{"formula": "TiMoSe2S2", "sg": "P-6m2", "xc": "PBE+D3(BJ)", "crystal density [g/cc]": 5.335, "mean NN distance [angstrom]": 2.475, "lattice parameter a [angstrom]": 3.273, "c [angstrom]": 12.27, "average nearest-neighbor distance at the 6-coordinate Ti site [angstrom]": 2.521}